Computed values

With PET-MAD-S 1.6 (machine-learned potential), we obtain for MgHg2PbTe3S (P1) (remark: doubtful: the cell and its end members may not have kept one structure) an energy of mixing from PbHg2MgTe4 and PbHg2MgS4 in the I-4 structure of -3.801 meV/atom. Calculations on MgHg2PbTe2S2 (C2) with PET-MAD-S 1.6 (machine-learned potential) (remark: doubtful: the cell and its end members may not have kept one structure) yield an energy of mixing from PbHg2MgTe4 and PbHg2MgS4 in the I-4 structure of 6.902 meV/atom.